## MoRu2 intermetallic, thin film exposing the (0001) face, t ≈ 13 Å, outermost Ru atoms replaced with Ni
DFT (LDA) results
work function: 4.60 eV

## WMoSiGe3 (Cm), (010) facet, slab thickness = 4.9 Å
hybrid DFT (HSE06) results
work function: 4.83 eV

## magnesium cobalt oxide MgCoO3 (R-3), (10-11) facet, slab thickness = 8.1 Å
DFT-PBEsol results
work function: 4.77 eV

## Ca2Pd2Au3 intermetallic (C2/m), (100) facet, slab thickness = 13.4 Å
DFT (LDA) results
work function: 3.36 eV